When C16H10ClN3O2Zn (space group P21/m) is calculated with r2SCAN+rVV10 (remark: without LO-TO splitting), the maximum zone-center phonon frequency (no LO-TO splitting) is 3240 cm^-1.
We ran DFT-r2SCAN on orthorhombic AgPtAsS2 (space group Cmc21, no. 36) (remark: without LO-TO splitting) and found that its maximum zone-center phonon frequency (no LO-TO splitting) is 374 cm^-1.
We ran r2SCAN+rVV10 on tetragonal BiSbOS2 (space group P4/nmm, no. 129) (remark: has imaginary modes; without LO-TO splitting) and found that its maximum zone-center phonon frequency (no LO-TO splitting) is 495 cm^-1.
When tetragonal SrCr2As2 (space group I4/mmm, no. 139) is calculated with DFT-r2SCAN (remark: without LO-TO splitting), the maximum zone-center phonon frequency (no LO-TO splitting) is 256 cm^-1.
When rhombohedral thallium(I) oxide (space group R-3m, no. 166) is calculated with r2SCAN+rVV10 (remark: without LO-TO splitting), the maximum zone-center phonon frequency (no LO-TO splitting) is 408 cm^-1.
When monoclinic BaV4O9 (space group P2/c, no. 13) is calculated with r2SCAN+U (remark: without LO-TO splitting), the maximum zone-center phonon frequency (no LO-TO splitting) is 999 cm^-1.
We ran r2SCAN+U on monoclinic KNiAl2(PO4)3·2H2O (space group C2/c, no. 15) (remark: without LO-TO splitting) and found that its maximum zone-center phonon frequency (no LO-TO splitting) is 3557 cm^-1.
We ran DFT-r2SCAN on tetragonal NaBa4CuO4(CO3)2 (space group I-42m, no. 121) (remark: without LO-TO splitting) and found that its maximum zone-center phonon frequency (no LO-TO splitting) is 1448 cm^-1.